## Bi$_{2}$Ca$_{3}$HNa (#71), (100) facet, film thickness 9.2 Å
HSE06 hybrid DFT results
remark: doubtful: it includes the strain energy of another functional's geometry
surface energy per unit area: 0.82 J/m^2

## Pt$_{8}$Zr (#139), (110) facet, film thickness 11.9 Å
EAM (force field) results
surface energy per unit area: 2.06 J/m^2

## NiSe (#176), (0001) facet, film thickness 7.5 Å
DFT (PBEsol) results
surface energy per unit area: 0.36 J/m^2

## CdTe$_{3}$Zn$_{2}$ (#36), (100) facet, film thickness 13.1 Å
bond-order (force field) results
surface energy per unit area: 0.71 J/m^2